1. CrPAs (C2/m), (100) facet, slab thickness = 7.3 Å: SevenNet-0 (machine-learned potential) specific surface energy 1.02 J m-2
2. Pb3HgSeTe3 (Amm2), (010) surface, 12.1 Å film: rSCAN (remark: doubtful: it includes the strain energy of another functional's geometry) specific surface energy 0.20 J m-2
3. Cd5S3Se2 (R-3m), (11-20) facet, slab thickness = 5.9 Å: GGA-PBE specific surface energy 0.61 J m-2
4. NbMo2 (Fmmm), (100) facet, slab thickness = 6.3 Å: GGA-PBEsol specific surface energy 3.55 J m-2
5. BaFe2PAs (I4mm), (100) facet, slab thickness = 7.7 Å: GGA-PBEsol (remark: doubtful) specific surface energy 1.58 J m-2
6. ZnCl2 (I-42d), (110) facet, slab thickness = 6.2 Å: SevenNet-l3i5 (machine-learned potential) specific surface energy 0.22 J m-2
7. TaNSe (P2_1/c), (010) facet, slab thickness = 8.6 Å: PET-OMat-S (machine-learned potential) specific surface energy 0.51 J m-2
8. HfSi2C3 (Cmc21), (110) surface, 9.9 Å film: PET-OMat-S+D3(BJ) (machine-learned potential) specific surface energy 2.42 J m-2
9. rutile VO2, (100) facet, slab thickness = 11.3 Å: GGA-PBE specific surface energy 0.59 J m-2
10. NbMoSi4 (Cmmm), (100) facet, slab thickness = 9.2 Å: PET-MAD-S 1.6 (machine-learned potential) specific surface energy 2.14 J m-2
11. Ta2NbC3 (P-3m1), (10-10) facet, slab thickness = 5.4 Å: GGA-PBE (remark: doubtful: it includes the strain energy of another functional's geometry) specific surface energy 3.37 J m-2
12. RhPt (P4/mmm), (110) surface, 9.6 Å film: GGA-PBE (remark: doubtful: it includes the strain energy of another functional's geometry) specific surface energy 2.17 J m-2
13. MgGeO3 (C2/m), (001) surface, 6.2 Å film: MACE-MPA-0 (machine-learned potential) specific surface energy 0.59 J m-2
14. CoFe (P-6m2), (11-20) facet, slab thickness = 3.7 Å: GGA-PBE (remark: not the ground state) specific surface energy 2.12 J m-2
15. Fe3Ge (Pm-3m), (111) facet, slab thickness = 8.3 Å: GGA-PBEsol specific surface energy 1.82 J m-2
16. trigonal BaSi2 (P-3m1), (11-20) surface, 10.2 Å film: RPBE (remark: doubtful: it includes the strain energy of another functional's geometry) specific surface energy 0.30 J m-2
17. LaAuO2 (R-3m), (11-20) facet, slab thickness = 7.8 Å: PBEsol+D3 specific surface energy 1.10 J m-2
18. Co2Ni3Cu2 (R3m), (11-20) surface, 6.2 Å film: GGA-PBE specific surface energy 2.10 J m-2
19. delafossite CuInO2 (R-3m), (10-10) facet, slab thickness = 3.9 Å: RPBE (remark: doubtful: it includes the strain energy of another functional's geometry) specific surface energy 0.98 J m-2
20. Ga3Al2Sb5 (R3m), (11-20) facet, slab thickness = 8.8 Å: GGA-PBE specific surface energy 0.47 J m-2
21. TiAl2 (I41/amd), (001) surface, 17.9 Å film: GGA-PBE specific surface energy 1.58 J m-2
22. Li2NbBiO6 (R-3), (11-20) facet, slab thickness = 7.8 Å: GGA-PBE (remark: doubtful: it includes the strain energy of another functional's geometry) specific surface energy 0.97 J m-2
23. Pt2Si (I4/mmm), (100) facet, slab thickness = 9.9 Å: GGA-PBE specific surface energy 1.51 J m-2
24. Ru2Ni (P-3m1), (11-20) surface, 5.3 Å film: AM05 specific surface energy 3.16 J m-2
25. Be2MnCo (Fm-3m), (110) facet, slab thickness = 7.4 Å: GGA-PBE (remark: doubtful: it includes the strain energy of another functional's geometry) specific surface energy 2.71 J m-2
26. rock-salt PbSe (Fm-3m), (110) surface, 8.6 Å film: PET-OMAD-S (machine-learned potential) specific surface energy 0.33 J m-2
27. InGaN2 (Pmn2_1), (100) facet, slab thickness = 8.4 Å: RPBE (remark: doubtful: it includes the strain energy of another functional's geometry) specific surface energy 1.16 J m-2
28. TaNbP4 (Cm), (010) surface, 9.7 Å film: revTPSS (remark: doubtful: it includes the strain energy of another functional's geometry) specific surface energy 2.10 J m-2
29. BeCd4Se2Te3 (Cm), (010) facet, slab thickness = 8.7 Å: PBEsol+D3 (remark: doubtful: it includes the strain energy of another functional's geometry) specific surface energy 0.51 J m-2
30. Cd (I4/mmm), (100) facet, slab thickness = 13.4 Å: r²SCAN+rVV10 (remark: doubtful: it includes the strain energy of another functional's geometry) specific surface energy 0.73 J m-2 [expt.: Cd (phase not stated): mean surface energy 0.67 J/m² (573 K)]
31. ScGaMgO4 (R3m), (11-20) surface, 6.7 Å film: revTPSS (remark: doubtful: it includes the strain energy of another functional's geometry) specific surface energy 1.22 J m-2
32. TaMnIrAl (F-43m), (110) facet, slab thickness = 4.3 Å: SevenNet-l3i5 (machine-learned potential) specific surface energy 1.87 J m-2